DFT results

Compound	Symmetry	Case	Method	Lowest optical phonon at the zone centre (negative if imaginary) [cm⁻¹]
tetragonal CsO2	I4/mmm	-3.6% biaxial strain in the (001) plane	LDA	177.2
NiAl$_{2}$	P$\bar{3}$m1, #164	-1.6% uniaxial strain parallel to [0001]	PET-MAD-S 1.6 (machine-learned potential)	194.0